{"formula": "trigonal Ta3 Te8 V1", "sg": "P3m1", "xc": "DFT-PBE", "magnetic moment per atom [μB per atom]": 0.07}